hcp metallic silver (0001) (4.7 Å film) was studied in SCC-DFTB (tight binding), where its specific surface energy equals 1.0 J/m². In experiments on Ag (Fm-3m), the mean surface energy is 1.13 J/m² (solid-vapor interface).
Within PBE0, pyrite-type CdS2 is found to have a calculated largest E_g near the Fermi energy of 2.945 eV and a calculated HOMO-LUMO gap of 2.945 eV.
The (100) surface of ZrTiGe2Si2 [C2] (8.8 Å film) was studied in GGA-PBE, where its vacuum work function equals 4.1 eV.
rhombohedral ZrHfSe4 [R-3m, no. 166] was studied in MACE-MPA-0 (machine-learned potential), where its average volume per atom equals 22 Å³/atom.
A neutral Ge-on-Te antisite (next to 6 Ge) in trigonal ScGe2SbTe5 [P3m1, no. 156] (36-atom cell, from the pure elements) was studied in DFT-LDA (remark: doubtful: it includes the strain energy of another functional's geometry), where its formation enthalpy equals 1.9 eV.
B2 muriate of potash was studied in GW (G0W0@PBE), where its calculated VBM–CBM gap equals 7.8 eV. Experimentally, KCl (Fm-3m) has a band gap of 8.69 eV.
A two-dimensional (2D) nanosheet of SnPbSeS was studied in GGA-PBEsol (remark: doubtful), where its electron affinity equals 2.9 eV.
A film with its surfaces parallel to the (001) planes of NbTa2Ge4Si2 (about 13 Å thick (on the ordered crystal's own axes)) was studied in GGA-PBEsol, where its cell parameter a equals 4.888 Å, its b equals 8.459 Å, its average nearest-neighbor distance equals 2.610 Å and its thickness between the outermost atoms equals 11.43 Å.
Ga on the Au site in cubic AuLi2Ge [F-43m, no. 216] (1 in 8) was studied in r2SCAN meta-GGA (remark: doubtful: the k-mesh, or the interpolation on it, may be too coarse), where its average DOS within approximately ±0.4 eV of the Fermi level equals 0.207 states/eV per atom.
Within optB86b-vdW, the (001) surface of rutile SnO2 [P42/mnm] (6.5 Å film) is found to have an electron affinity of 6.4 eV. Measurements on SnO2 (rutile, P42/mnm) find an electron affinity of 4.5 eV (approximate, from conduction band minimum versus vacuum).
Within GGA-PBEsol, monoclinic CdPdHf4 (100) [C2/m, no. 12] (11.8 Å film) (remark: doubtful: it includes the strain energy of another functional's geometry) is found to have a specific surface energy of 3.0 J/m².
A neutral Li monovacancy in ilmenite-type lithium metaniobate [R-3, no. 148] (40-atom cell) was studied in revPBE, where its M_tot per cell equals 1 μB and its highest spin magnetic moment among all atomic sites equals 0.077 μB.
Within HSE06 hybrid DFT, a two-dimensional (2D) nanosheet of rhombohedral Sn2TiS3Se3 [R3, no. 146] (2 layers) (remark: doubtful) is found to have an electron affinity of 5.9 eV.
Within PBE+D3(BJ), a two-dimensional (2D) nanosheet of trigonal VZrHfSe6 [P3m1, no. 156] (1 layer) is found to have an average nearest-neighbor distance of 2.678 Å, a thickness between the outermost atoms of 10.91 Å and a cell parameter a of 4.129 Å.
Within rev-vdW-DF2, P on the Te site (site 1 of 3) in trigonal VMoSeTe3 [P3m1, no. 156] (1 in 12) (remark: doubtful: the average over energy may be far from the value at the Fermi level itself, and can even change the other way) is found to have an average DOS within approximately ±0.4 eV of the Fermi level of 0.514 states/eV per atom.
Within SevenNet-l3i5 (machine-learned potential), the (010) surface of GaAl2Bi3 [Imm2] (20.2 Å film) is found to have a specific surface energy of 0.3 J/m².